the aqueous cleavage of the Si-N bond of Si(NHSiH3)2(NH2)-NHSiH3 (a cluster model of silicon nitride) by H2F3⁻, 3 further explicit waters, etchant at 1 mol/L, associative path
functional: ωB97M-V/SMD//B3LYP-D4
remark: this method missed its lab check
Gibbs energy of the third transition state relative to the separated reactants (Si-N breaks, 25 °C): -5.8 kJ/mol
Gibbs energy of the product complex relative to the separated reactants (25 °C): -80.9 kJ/mol

Si–Si bond scission in SiF3-Si(SiH3)2GeH3 (SiGe cluster model) by aqueous F⁻, 3 additional explicit water molecules, 1 M etchant, associative mechanism
functional: ωB97M-V/C-PCM//B3LYP-D4
remark: this method missed its lab check; the vibrations don't confirm a saddle
Gibbs energy of the third transition state relative to the separated reactants (Si-Si breaks, 25 °C): 8.2 kJ/mol

wet-etch scission of the Si-N bond in the silicon oxynitride cluster Si(OSiH3)2(NH2)-NHSiH3 by 2 × HF, reactants plus 3 explicit H2O, preformed etchant complex conc. 1 M, associative mechanism
functional: ωB97M-V/SMD//B3LYP-D4
remark: this method missed its lab check; in ωB97M-V/SMD it lies below a neighboring minimum, so is no barrier from that side
Gibbs energy of the third transition state relative to the separated reactants (Si-F forms, 25 °C): -20.5 kJ/mol
Gibbs energy of the fourth transition state relative to the separated reactants (Si-N breaks, 25 °C): -58.8 kJ/mol

the aqueous oxidation of the In-As bond of In(OH)2(H2O)-AsH2 (a cluster model of InAs) by H2O2, 4 further explicit waters, etchant at 1 mol/L, multistep oxidation
functional: r²SCAN-D4/SMD//B3LYP-D4
remark: this method missed its lab check; the vibrations don't confirm a saddle; includes the metal's uptake of water; the metal may hold too few waters
Gibbs energy of the third transition state relative to the separated reactants (In-As breaks, 25 °C): -273.2 kJ/mol